Simulation summary

| Compound | Space group | System | Theory | Remark | Result |
|---|---|---|---|---|---|
| ScZn2 | P-62m, hexagonal | - | HSE06 hybrid DFT | - | average DOS within approximately ±0.2 eV of the Fermi level 0.324 states/eV per atom |
| SnHg2ZnTe4 | P3m1, trigonal | - | HSE06 hybrid DFT | - | electron effective mass m* 0.10 m₀ |
| NbHfB2 | Amm2 | - | DFT (PBEsol) | - | cell volume per atom 11.9 Å^3/atom |
| Co8Sn | I4/mmm, tetragonal | - | r2SCAN+rVV10 | - | average DOS within approximately ±0.2 eV of the Fermi level 0.662 states/eV per atom; spin polarization around the Fermi energy -53.92 %; highest spin magnetic moment among all atomic sites 1.865 μB |
| LaNb2Ru3 | P4/mmm, tetragonal | +2.4% biaxial strain parallel to (100) | r2SCAN meta-GGA | without LO-TO splitting | maximum zone-center phonon frequency (no LO-TO splitting) 260 cm-1 |
| BeZnGe2As4 | I-4 | -0.5% uniaxial strain along [110] | DFT (PBEsol) | - | cell volume per atom 20.9 Å^3/atom |
| CdHg5Te6 | P3m1, trigonal | ε_[0001] = +1.6%, uniaxial | r2SCAN meta-GGA | - | mean ε_trans -0.444 % |
| 3R-MoS2 | R3m | at 1 GPa | r2SCAN+D3(BJ) | - | lowest q = 0 optical phonon frequency ν_opt (minus sign if imaginary) 291.9 cm-1 |
| ordered SrCd2Al0.5In0.5Si | C2, monoclinic | at a pressure of 1 GPa | r2SCAN meta-GGA | - | cell volume per atom 23.5 Å^3/atom |
| NaLuO2 | P6_3/mmc, hexagonal | at a pressure of 4 GPa | PET-MAD-S 1.6 (machine-learned potential) | - | cell volume per atom 12.6 Å^3/atom |
| stannite-type CuMn2InSe4 | I-42m, tetragonal | -1.5% biaxial strain parallel to (001) | DFT (PBEsol) | - | cell volume per atom 23.2 Å^3/atom |
| HfIr2In | P4/mmm, tetragonal | - | vdW-DF2 | - | formation energy per atom -0.51 eV per atom |
| Cs2Te5 | C2/m, monoclinic | - | DFT (PBEsol) | - | bulk modulus B0 18 GPa |
| LaScSe2 | R3m | - | HSE06 hybrid DFT | - | computed Eg 0.00 eV |
| ZnHf4InC2 | P-6m2, hexagonal | - | DFT (PBEsol) | without LO-TO splitting | maximum zone-center phonon frequency (no LO-TO splitting) 602 cm-1 |
| TiMo2SiC4 | P3m1, trigonal | - | BEEF-vdW | - | formation energy per atom 0.16 eV per atom |
| CuInSn | P6_3mc, hexagonal | - | HSE06 hybrid DFT | doubtful: it includes the strain energy of another functional's geometry | formation energy per atom 0.06 eV per atom |
| TiFe4Au | F-43m, cubic | - | r2SCAN+rVV10 | doubtful | average DOS within approximately ±0.4 eV of the Fermi level 0.682 states/eV per atom; spin polarization around the Fermi energy -49.91 %; highest spin magnetic moment among all atomic sites 2.675 μB |
| AlSiS | R-3m, rhombohedral | at a pressure of 4 GPa | HSE06+D3(BJ) | - | computed Eg 1.33 eV |
| ZnHfF6 | R-3, rhombohedral | - | PET-MAD-S 1.6 (machine-learned potential) | - | elastic stiffness c44 30.60 GPa; Poisson's ratio (Voigt–Reuss–Hill average) 0.017; polycrystalline longitudinal sound velocity 2.853 km s⁻¹; polycrystalline shear wave velocity 2.000 km s⁻¹; Debye temperature from elastic wave velocities 266.0 K |
| ordered Zr0.75Ti0.25Se0.5Te1.5 | P2/m, monoclinic | -1% biaxial strain parallel to (001) | r2SCAN meta-GGA | - | average DOS within approximately ±0.4 eV of the Fermi level 0.297 states/eV per atom |
| HfTiHg | P4/nmm | - | r2SCAN meta-GGA | - | average DOS within approximately ±0.2 eV of the Fermi level 0.985 states/eV per atom |
| Nb2W3Mo4 | P-3m1, trigonal | - | r2SCAN meta-GGA | without LO-TO splitting | maximum zone-center phonon frequency (no LO-TO splitting) 254 cm-1 |
| TaV5W2 | I4/mmm, tetragonal | - | DFT (PBEsol) | - | average DOS within approximately ±0.2 eV of the Fermi level 1.335 states/eV per atom; Hill-averaged shear modulus GH 55.07 GPa; Hill Young's modulus EH 152.9 GPa; elastic stiffness c11 341.9 GPa; elastic stiffness c12 168.7 GPa; elastic stiffness c13 172.6 GPa |